crystal	method	remark	result
crystalline Hf3NbN4/a-Al2O3 gate stack, with 4.5 interfacial O atoms per nm²	r²SCAN with HSE06 band edges	a learned potential made the glass; doubtful	hole barrier 3.622 eV
BePd/InGaAs2(001) interface	r²SCAN with HSE06 band edges	this method failed its lab check	electron barrier 0.02 eV; hole barrier 0.50 eV
Na2O(111)/WSe2(0001) heterojunction	r²SCAN+rVV10 with HSE06 band edges	-	valence offset (film less substrate) 0.29 eV; conduction offset (film less substrate) 2.47 eV
NaScO2(0001)/YOF(0001) heterojunction	r²SCAN+rVV10 with HSE06 band edges	-	valence offset (film less substrate) 3.86 eV; conduction offset (film less substrate) 2.99 eV
bilayer ZrTe5	r²SCAN+rVV10	-	normal stiffness 42.1 GPa/nm; shear stiffness 5.2 GPa/nm; gap between the layers' outermost nuclei 2.050 Å
CaZrO3(001)/ZnGa2O4(110) heterojunction	r²SCAN+rVV10 with HSE06 band edges	-	valence offset (film less substrate) 0.09 eV; conduction offset (film less substrate) 1.31 eV
Ca4P2O(001)/SnO2(100) heterojunction	r²SCAN+rVV10 with HSE06 band edges	-	valence offset (film less substrate) 3.25 eV; conduction offset (film less substrate) 2.43 eV
a-Nb0.7Zr0.3O2.35/InGaAs2 heterojunction	r²SCAN with hybrid band edges	a learned potential made the glass; this method failed its lab check	electron barrier 1.512 eV; hole barrier 3.283 eV
MoIr/6H-SiC(000-1) interface	r²SCAN with HSE06 band edges	this method failed its lab check	electron barrier 0.75 eV; hole barrier 2.16 eV
AlF3(01-12)/TaC(100) junction	r²SCAN+rVV10	this method missed its lab check	electronic permittivity of the film along the normal 1.98
HfGe2(021) on top of Th3Sb4(110)	r²SCAN+rVV10 with HSE06 band edges	this method failed a lab check: a barrier's change between two metals on one substrate	electron barrier -0.13 eV; hole barrier 0.27 eV
InBr(010)/YOF(0001) junction	r²SCAN+rVV10	-	work of separation 0.28 J/m²; shortest distance across 3.05 Å; interface dipole -0.05 eV
P3121 Te(10-10) on F-43m ZnTe(110)	r²SCAN+rVV10	-	work of separation 0.38 J/m²; shortest distance across 2.92 Å; interface dipole -0.51 eV
hexagonal BN(0001)/KSnAs(10-10) junction	r²SCAN+rVV10	-	work of separation 0.26 J/m²; shortest distance across 3.13 Å; interface dipole -0.38 eV
CuPd(110) deposited on VC(001) (rock salt structure)	r²SCAN+rVV10	-	work of separation 2.73 J/m²; work of adhesion (at most twice the metal's surface energy) 2.73 J/m²; contact angle 66 degrees; spacing 2.04 Å
TcP3(100)/rhombohedral LaAlO3(0001) heterojunction	r²SCAN+rVV10 with HSE06 band edges	-	valence offset (film less substrate) 3.06 eV; conduction offset (film less substrate) -1.23 eV